Simulation summary

When a two-dimensional (2D) nanosheet of TaSe2 is calculated with optB88-vdW (remark: without LO-TO splitting), the highest Γ-point phonon frequency is 251 cm-1.

When trigonal GaAl2As3 [#156] is calculated with DFT-PBEsol (remark: without LO-TO splitting), the highest Γ-point phonon frequency is 369 cm-1.

We ran SevenNet-l3i5+D3(BJ) (machine-learned potential) on PbZn3Te4 [P3m1] (remark: without LO-TO splitting) and found that its highest Γ-point phonon frequency is 183 cm-1.

When TiMoN2 [P-3m1] (at 15 GPa) is calculated with DFT-PBE (remark: without LO-TO splitting), the highest Γ-point phonon frequency is 648 cm-1.